Computed values

crystal  space group  theory  remark  result  experimental value
hexagonal La16ThScZn18Si18  P-6  r2SCAN meta-GGA  the magnetic order is undecided  total magnetic moment per atom 0.05 Bohr magnetons per atom  -
orthorhombic intermetallic WNiPd  Pmmn  r2SCAN meta-GGA  -  density 14.30 g/cc; energy of cohesion 5.58 eV atom⁻¹; D(E_F) 0.59 per eV per atom  -
hexagonal GeTe  P6_3mc  r2SCAN meta-GGA  -  high-frequency dielectric constant ε_∞ (r2SCAN) 7.79  GeTe (R3m): electronic permittivity 37 (crystalline, degenerate p-type)
cubic ruthenium zirconium silicide Ru2ZrSi(110) slab  Fm-3m  r2SCAN meta-GGA  -  E_surf 2.22 J m⁻²  -
monoclinic strontium tungsten oxide SrW2O6  C2/m  a search for hops corrected in HSE06 (with a learned potential, which alone relaxed some or all structures)  -  HSE06-calculated migration energy E_m of H_i along the easiest route 0.86 eV  -
Cs3Pd3In4Ga  P-6m2  r²SCAN+rVV10  -  total magnetic moment per atom 0.00 Bohr magnetons per atom  -
triclinic (NH4)3LiSn4F12(110) slab  P1  r2SCAN meta-GGA  -  E_surf 0.15 J m⁻²  -
orthorhombic Ge2Ta2O7  Cmc2_1  r²SCAN+rVV10  -  total magnetic moment per atom 0.00 Bohr magnetons per atom  -